Simulation summary

AgBiF5 (C2/c), Hg substituting for Ag, 1 in 4 by WC (remark: doubtful: it includes the strain energy of another functional's geometry) → substitutional energy -1.18 eV
HfZr₂Cr₂N₅ (C2/m, #12), neutral N monovacancy (next to 2 Cr, 1 Hf and 3 Zr), pure-element reservoirs, 30-atom supercell by SevenNet-0 (machine-learned potential) → E_f 2.20 eV
ScPd5As (P4/mmm), Ga substituting for As, 1 in 4 by r2SCAN-L (remark: doubtful: it includes the strain energy of another functional's geometry) → substitutional energy -0.55 eV
Ru₄NiAl₄Ge (Cm, #8) by r²SCAN → average nearest-neighbor distance around Ge (CN = 8) 2.540 Å, average nearest-neighbor distance around Al (CN = 8) 2.573 Å
Sc₂FePt (Fm3̄m, #225), Al-for-Fe substitution, 1 out of 8 by GGA-PBEsol → substitutional energy -0.48 eV
Zr4TiIn3 (I4/mmm), (100) surface, 4.3 Å film by DFT-LDA (remark: doubtful: it includes the strain energy of another functional's geometry) → surface energy 1.63 J/m2
In₅AlN₂As₄ (P3m1, #156), neutral H at an interstitial site, 36-atom simulation cell by r²SCAN → largest displacement of a host atom 0.700 Å
PtCu (I4₁/amd, #141), (001) slab, 15.2-Å-thick slab by GGA-PBEsol → average DOS within approximately ±0.2 eV of the Fermi level 1.044 states/eV per atom